DFT results

| crystal | space group | case | theory | electron affinity χ [eV] | experiment |
|---|---|---|---|---|---|
| galena (PbS) | Fm-3m | (110) surface, 8.5 Å film | HSE06 | 3.1 | PbS (Fm-3m): electron affinity = 4.6 eV (300 K) |